When N_O-Sr_La in hexagonal La₂O₃ in P3̄m1, #164 (charge +3, spin 1/2, on the O site with 4 La at a mean 2.39 Å, about C1 symmetry, nucleus: La with 6 O at 2.34 to 2.64 Å and 1 N at 3.29 Å, 3.29 Å from the atom with the most spin) is calculated with r²SCAN on HSE06 geometries (remark: the isotropic part lacks core polarization), the ¹³⁹La Fermi contact hyperfine coupling is 8.75 MHz and the ¹³⁹La dipolar hyperfine term A_dip (A∥ = A_iso + 2A_dip) is 1.99 MHz.